Computed values

Crystal & Space group & Method & Formation energy [eV/atom] \\
\hline
GeSeS & P21/c, #14 & r²SCAN+rVV10 & -0.34 \\
barium dimolybdate & Pbcm, #57 & r²SCAN & -2.43 \\
YPSe3 & P-1, #2 & r²SCAN+rVV10 & -1.10 \\
YZrNi2Si2 & P63/mmc, #194 & r²SCAN & -0.85 \\
HgThMoSe6 & P21, #4 & r²SCAN+rVV10 & -0.92 \\
Ti2AuGa & I-4m2, #119 & r²SCAN & -0.39 \\
InGeSb & P3m1 & r²SCAN+rVV10 & -0.01 \\
ZnRh2SiS6 & P41212, #92 & r²SCAN+rVV10 & -0.75 \\